We ran HSEsol on Hf_Zr in MnV₃Zr₂ (space group R3̄m) (substituted fraction x = 1/8) and found that its density of states within about 0.4 eV of the Fermi level is 0.795 states/eV per atom. When CsHgInCl6 (space group P312) is calculated with PET-OMat-S (machine-learned potential), the bulk modulus is 13 GPa. We ran DFT (LDA) on Zr2PdGa (space group P4/mmm) (remark: doubtful: it includes the strain energy of another functional's geometry) and found that its formation energy is -0.6 eV/atom. We ran DFT-r2SCAN on a vanadium dopant on a Cu site in stannite CZTSe (substituted fraction x = 1/8) (remark: doubtful: the moment doesn't fit the electron count, so bands are partly filled on this k-mesh) and found that its net spin moment of the cell is 2.893 μB and its largest spin moment on one atom is 2.345 μB. We ran DFT-HSE06 on Zn₃PtY₃Si₂ (space group P6̄2m) and found that its density of states within about 0.2 eV of the Fermi level is 0.306 states/eV per atom. We ran DFT-PBEsol on Co_Pd in B2 InPd (substituted fraction x = 1/16) and found that its density of states within about 0.4 eV of the Fermi level is 0.380 states/eV per atom, its spin polarisation near the Fermi level is -6.16 %, its net spin moment of the cell is 0.554 μB and its largest spin moment on one atom is 0.745 μB. We ran rVV10 on an ultrathin sheet of SnPdSe₃ (space group P2₁/m) (1-layer-thick film) and found that its cleavage energy is 0.5 J/m2. When the (11-20) surface of Mg2BiN (space group R-3m) (8.2 Å film) is calculated with DFT-r2SCAN, the work function is 4.4 eV.